r2SCAN meta-GGA predicts that B on Si's site near the interface of SiO2 on the polar faces of 4H-SiC (1.5 Å into the amorphous SiO2 from interface 2, the C face, (000-1), of 4H-SiC against SiO2, at a site bonded to 1 C + 3 O) (remark: one site in one model; the same calculation in HSE06 missed its lab check) has an E$_{t}$ − E$_{v}$ (0/-1), 4H-SiC of 0.81 eV.